Compound, System, Theory, Ionisation energy [eV]
melilite-type Na₂LiBe₂F₇, "(110) facet, terminated by Na over 2 F, from the bulk band edges", HSE06, 9.95